Bi2 Hf1 O2 S4 Sr1 [P1, #1] / BEEF-vdW (remark: doubtful: it includes the strain energy of another functional's geometry) / formation energy per atom -1.54 eV atom⁻¹